r2SCAN gives hexagonal B8 Be6 Mo6 W1 (P6$_3$/m) a formation energy from the elements of -0.38 eV/atom.
r2SCAN+rVV10 predicts that monoclinic Au2 Bi1 Sb1 Sr1 (P2$_1$/m) has a formation energy from the elements of -0.56 eV/atom.
r2SCAN predicts that orthorhombic Al1 Cu14 Sc1 (Amm2) has a formation energy from the elements of -0.08 eV/atom.
r2SCAN predicts that rhombohedral O48 Os1 Te15 (R-3) has a formation energy from the elements of -0.93 eV/atom.
r2SCAN predicts that orthorhombic Ac1 Rh2 Sn1 (Cmcm) has a formation energy from the elements of -0.73 eV/atom.
r2SCAN+rVV10 predicts that cubic Al3 Ru8 Sn2 Ta3 (Pm-3m) has a formation energy from the elements of -0.64 eV/atom.
r2SCAN predicts that monoclinic Ge1 O5 S1 (C2/c) has a formation energy from the elements of -1.44 eV/atom.
r2SCAN gives Ti5AlPb2 (P4/mmm) a formation energy from the elements of -0.08 eV/atom.
HSE06 predicts that CaScAl3O7 (P21) has a formation energy from the elements of -3.20 eV/atom.
r2SCAN predicts that orthorhombic Be4 O5 Zn1 (Imm2) has a formation energy from the elements of -2.64 eV/atom.
HSE06 gives monoclinic Mg2 O8 Pt1 Ti2 (C2/m) a formation energy from the elements of -2.46 eV/atom.
r2SCAN predicts that Ni2RhAu2Zn3Al (I4mm) has a formation energy from the elements of -0.40 eV/atom.
r2SCAN+D4 predicts that monoclinic Te4 Ti1 V1 (P2/m) has a formation energy from the elements of -0.65 eV/atom.
r2SCAN gives rhombohedral Al1 Au2 O2 (R-3m) a formation energy from the elements of -1.65 eV/atom.
HSE06 gives triclinic Ag1 Na23 O36 Si12 (P1) a formation energy from the elements of -2.39 eV/atom.
r2SCAN predicts that tetragonal Al2 O4 V1 (P4$_1$22) has a formation energy from the elements of -2.99 eV/atom.